1. ferroelectric t-PbZr₀.₅Ti₀.₅O₃(001) (P4mm) between (001)-oriented chromium plates with no voltage across them, 17 cation planes thick, ending in (Zr,Ti)O2, ordered alloy, bcc Cr strained to fit the film, abrupt single-domain model, at the interface that the polarization points toward: r2SCAN+rVV10 (remark: not checked against measurements) areal density of contacts from the film's O to the electrode's Cr 12.6 per nm², shortest length of contacts from the film's O to the electrode's Cr 2.01 Å, mean length of contacts from the film's O to the electrode's Cr 2.01 Å, areal density of contacts from the film's Ti to the electrode's Cr 15.7 per nm², shortest length of contacts from the film's Ti to the electrode's Cr 2.61 Å, mean length of contacts from the film's Ti to the electrode's Cr 2.70 Å